Q: What does DFT-HSE06 give for F on N's site next to Fe on Ga's site in wurtzite GaN (P63mc) (charge +2, spin 5/2, about Cs symmetry, nucleus: Ga with 4 N at 1.93 to 1.96 Å, 3.2 Å from the atom with the most spin, mean of 2 alike, the higher in isotropic coupling's size of 2 such)?
A: The nuclear quadrupole coupling constant (NQCC) of gallium-69 is -7.51 MHz, the asymmetry parameter of the electric-field-gradient (EFG) tensor is 0.72, the spin-up minus spin-down electron count in the atom's Voronoi cell is 0.012 electrons, the s-projected spin magnetization within the atom's PAW sphere is 0.002 electrons, the p-orbital spin population in the atom's PAW sphere is 0.006 electrons and the d-projected spin magnetization within the atom's PAW sphere is 0.005 electrons.